{"formula": "Si(111) with a single hydrogen atom chemisorbed on each first-layer silicon atom", "case": "etch step (*Si)SiH2Cl + HCl(g) → *SiH + SiH2Cl2(g) (HCl breaking the last Si-Si back bond), 1.15 nm² slab model", "xc": "r²SCAN+rVV10", "change Δp in the outward component of the cell's electric dipole moment from the starting surface to the activated complex [e Å]": -0.31, "Hirshfeld partial charge on the reacting chlorine in the transition state [e]": -0.22, "Hirshfeld partial charge on the reacting hydrogen in the transition state [e]": -0.02, "change in supercell dipole along the outward surface normal, from the pre-reaction surface to the post-reaction surface free of gaseous products [e Å]": 0.10}